DFT results

We ran r²SCAN+rVV10 on a surface Ir atom (bonded to 9 Ir, and to C of the adsorbate; 1.2 Å below the adsorbate-free surface's top heavy atom) beside intact adsorbed (1,5-cyclooctadiene)(ethylcyclopentadienyl)iridium on (111) surface of iridium with 25% of its fcc hollows occupied by oxygen in a 2×2 superstructure (surface coverage 0.98 nm⁻²) and found that its shortest bond length Ir-Ir is 2.72 Å, its longest bond length Ir-Ir is 2.76 Å and its bond length Ir-C (to the adsorbate) is 2.13 Å.